Simulation summary

- ZrRhZnIn in F$\bar{4}$3m, no. 216, point defect Zn$_{In}^{0}$, 32-atom cell, chemical potentials of the pure elements: MS-B86bl (remark: doubtful: it includes the strain energy of another functional's geometry) formation energy 0.34 eV
- Mo$_{2}$Al in P$\bar{3}$m1, no. 164, point defect Al$_{Mo}^{0}$, 27-site supercell, μ_Al at the Al-rich limit: r2SCAN+SOC formation energy -0.28 eV
- CsBr, thin (10$\bar{1}$0)-oriented layer, thickness of about 13 Å, with substitution of the outermost Cs by K: HSE06 electron affinity (EA) 1.10 eV
- Ba$_{2}$Mg$_{2}$PbGe in Imma, no. 74: LDA calculated E$_{g}$ 0.00 eV